Simulation summary

Crystal; Symmetry; Theory; Remark; Magnetic moment [μ_B/atom]
2H-tungsten sulfoselenide; P63mc; r2SCAN; -; 0.00
Sc4SnSe3; P4/nmm; r2SCAN+rVV10; -; 0.00
CaMgZnP2; P2/m; r2SCAN; -; 0.00
Zr2Ta2C3; R-3m; r2SCAN; -; 0.00
Cs8PbSn3Te12; P1; HSE06+D3; -; 0.00
SrSc5As5S; P4/mmm; r2SCAN; -; 0.00
FeAlSi; I4mm; r2SCAN; the magnetic order is undecided; 0.00
Cs2Mg2(SO4)3; P213; r2SCAN; -; 0.00
Ca7Mn16BeAs16; Cm; HSE06; -; 0.00
Ba8Ga3; C2/m; r2SCAN+rVV10; -; 0.10
Ti7Ta5Pd16; P4/mmm; r2SCAN; -; 0.00
Ba2ThTe4; I-42d; r2SCAN+rVV10; -; 0.00
LiHf2N3; C2/m; r2SCANh; -; 0.00
HgCd2ZnO4; P1; r2SCAN; -; 0.00
HgCd3O4; I-42m; r2SCAN; -; 0.00
Dy2ScSi2; P4/mbm; r2SCAN; 4f moments left out; 0.12
Nb2MoB6; P6/mmm; r2SCAN; the magnetic order is undecided; 0.00
Ba7Ca16HgBr48; Cm; r2SCAN0; -; 0.00
Ta14Te7Se19; R3; r2SCAN+rVV10; -; 0.00
NaSn30MoSe32; Cm; r2SCAN+rVV10; the magnetic order is undecided; 0.05
BaMnO2; P3121; r2SCANh; -; 0.00
K2NaRuO5; P31; r2SCAN; -; 0.00
KInB2N2; P31m; r2SCAN; the magnetic order is undecided; 0.06
Zr3Tl2C2; P-3m1; r2SCAN; -; 0.00